First-principles data

PET-OMat-S (machine-learned potential) run on CaTi2Ga4 (I4/mmm, #139) finished: modulus of rigidity (Hill average) = 52.17 GPa, aggregate Young's modulus Y (VRH) = 127.3 GPa, C11 = 136.5 GPa, C12 = 64.20 GPa, C13 = 35.79 GPa, C33 = 140.1 GPa
MACE-MPA-0 (machine-learned potential) run on La3AgAu (Cmcm, #63) finished: modulus of rigidity (Hill average) = 16.55 GPa, aggregate Young's modulus Y (VRH) = 43.83 GPa, maximum phonon frequency at Γ (simulation cell) = 95.37 cm-1, mixing enthalpy with respect to I4/mmm La3Au2 and I4/mmm La3Ag2 = 2.530 meV atom⁻¹, Poisson's ratio (Voigt–Reuss–Hill average) = 0.325, longitudinal wave velocity of the polycrystalline aggregate = 2.790 km/s
Stillinger-Weber (force field) run on Cd2HgS3 (Cmc2_1, #36) finished: modulus of rigidity (Hill average) = 35.21 GPa, aggregate Young's modulus Y (VRH) = 89.13 GPa, Poisson's ratio (Voigt–Reuss–Hill average) = 0.266, longitudinal wave velocity of the polycrystalline aggregate = 4.366 km/s, transverse sound velocity v_t of the polycrystalline aggregate = 2.466 km/s, θ_D^el = 279.5 K
PBEsol run on SrAuSbTe3 (P2_1/m, #11) finished: modulus of rigidity (Hill average) = 17.23 GPa, aggregate Young's modulus Y (VRH) = 44.53 GPa, Poisson's ratio (Voigt–Reuss–Hill average) = 0.292, longitudinal wave velocity of the polycrystalline aggregate = 2.854 km/s, transverse sound velocity v_t of the polycrystalline aggregate = 1.547 km/s
PBEsol run on Cd5S3SeTe (Imm2, #44) finished: modulus of rigidity (Hill average) = 15.91 GPa, aggregate Young's modulus Y (VRH) = 43.50 GPa, Poisson's ratio (Voigt–Reuss–Hill average) = 0.367, longitudinal wave velocity of the polycrystalline aggregate = 3.781 km/s, transverse sound velocity v_t of the polycrystalline aggregate = 1.732 km/s
PET-MAD-S 1.6 (machine-learned potential) run on AgSbF4 (P4/mmm, #123) finished: modulus of rigidity (Hill average) = 31.55 GPa, aggregate Young's modulus Y (VRH) = 84.30 GPa, C11 = 156.5 GPa, C12 = 67.49 GPa, C13 = 54.01 GPa, C33 = 117.7 GPa
PBEsol run on Cs2NaLiTe2 (P-4m2, #115) finished: modulus of rigidity (Hill average) = 8.16 GPa, aggregate Young's modulus Y (VRH) = 21.10 GPa, C11 = 30.23 GPa, C12 = 8.92 GPa, C13 = 12.55 GPa, C33 = 24.94 GPa
PET-OMat-S (machine-learned potential) run on K2CdGeS4 (I-42m, #121) finished: modulus of rigidity (Hill average) = 11.92 GPa, aggregate Young's modulus Y (VRH) = 30.66 GPa, C11 = 40.43 GPa, C12 = 12.93 GPa, C13 = 7.71 GPa, C33 = 85.50 GPa
EAM (force field) run on Au3Cu2 (I4/mmm, #139) finished: modulus of rigidity (Hill average) = 39.15 GPa, aggregate Young's modulus Y (VRH) = 110.1 GPa, C11 = 253.8 GPa, C12 = 138.2 GPa, C13 = 184.7 GPa, C33 = 239.3 GPa
PBEsol run on Sn5GeSi6N16 (P1, #1) finished: modulus of rigidity (Hill average) = 73.70 GPa, aggregate Young's modulus Y (VRH) = 189.7 GPa, maximum phonon frequency at Γ (simulation cell) = 979.3 cm-1, mixing enthalpy with respect to Cc Ge3Si3N8 and Cc Sn3Si3N8 = -9.781 meV atom⁻¹, Poisson's ratio (Voigt–Reuss–Hill average) = 0.287, longitudinal wave velocity of the polycrystalline aggregate = 7.150 km/s
MEAM (force field) run on Co4Ni3 (P6_3/m, #176) finished: modulus of rigidity (Hill average) = 89.08 GPa, aggregate Young's modulus Y (VRH) = 233.4 GPa, C11 = 335.0 GPa, C12 = 153.8 GPa, C13 = 132.7 GPa, C33 = 334.5 GPa
PET-OMAD-S+D3(BJ) (machine-learned potential) run on CaCdI4 (C2/m) finished: modulus of rigidity (Hill average) = 9.84 GPa, aggregate Young's modulus Y (VRH) = 25.39 GPa, Poisson's ratio (Voigt–Reuss–Hill average) = 0.290